Computed values

With DFT (r2SCAN), we obtain for IrBaTl₂O₆ (space group Pmn2₁, No. 31) a first-neighbor distance r(Ir–O) of 1.94 Å, a first-neighbor distance r(Tl–O) of 2.31 Å and a first-neighbor distance r(Ba–O) of 2.51 Å. Calculations on C15 Fe₂Np with DFT (r2SCAN) yield an unscreened Drude plasma frequency ħω_p of 2.96 eV, a lowest-energy plasmon of 10.29 eV, an opaque-surface solar absorptance α_sol of 38 %, a daylight transmission at 10 nm thickness of 15 % and an average imaginary part of the interband relative permittivity (800–2500 nm) of 48. Calculations on Au₃Sr (space group Pnma, No. 62) with DFT (r2SCAN) yield an ε′(633 nm) of -4.7 and an imaginary part of the dielectric constant at a wavelength of 633 nm of 12. Calculations on Pd₅Ba₂Si₄ (space group Fmmm, No. 69) with DFT (r2SCAN) yield a resistivity–mean free path product along the worst axis of 20.3 ×10⁻¹⁶ Ω m². Calculations on Nb₃SeIBr₃Cl₃ (space group P3m1, No. 156) with r²SCAN+rVV10 yield an electron DOS mass mde of 6.2 mₑ, a conduction-band effective DOS at room temperature of 3.8e+20 per cm³, an energy separation to the next conduction band of 0.66 eV, an effective mass (holes) of 7.9 mₑ, an effective hole mass for density of states calculations of 13 mₑ and an effective density of states in the valence band at room temperature of 1.2e+21 per cm³. With r²SCAN+rVV10, we obtain for V3MoSe8 (space group Pm) a heat of formation of -0.8 eV atom⁻¹. Calculations on RhPtO₄ (space group I4₁md, No. 109) with DFT (r2SCAN) yield a mean combined spin moment of each Rh atom and the polarization it induces of 0.81 μ_B. With DFT (r2SCAN), we obtain for NpPd₂K₂S₄ (space group C2/m, No. 12) a per-atom electron population of the occupied K(3p) states of 6.0, a K 3p-band center vs. EF (occupied states) of -14.29 eV, a per-atom electron population of the occupied Pd(4d) states of 9.1, a Pd 4d-band center vs. EF (occupied states) of -2.71 eV, a per-atom electron population of the occupied Np(6d) states of 2.4 and a per-atom electron population of the occupied Np(5f) states of 4.0. Calculations on RuRb₂Cl₅ (space group P4/mmm, No. 123) with hybrid DFT (HSE06) yield a calculated minimum direct band gap of 1.82 eV. Calculations on PuAuCsS₃ (space group Cmcm, No. 63) with hybrid DFT (HSE06) yield a calculated energy gap of 1.2 eV. With DFT (r2SCAN), we obtain for Ba2Cu2SeSF2 (space group P4mm) a Pugh ratio (K/G) of 2.28, a longitudinal sound velocity of 4.16 km/s, a transverse sound velocity of 2.19 km/s, a Debye sound velocity vD of 2.45 km/s, a Debye temperature (ΘD) of 270 K and a minimum lattice thermal conductivity of 0.65 W/(m K). With r²SCAN+rVV10, we obtain for Ga₂YbSe₄ (space group Cccm, No. 66) a gallium electric field gradient (Vzz) of -2.61 ×10²¹ V/m², an EFG asymmetry parameter η at the Ga site of 0.57, a size of the Ga NMR quadrupolar coupling CQ of 10.8 MHz and a Ga NQR frequency ν_NQR (highest line) of 5.67 MHz.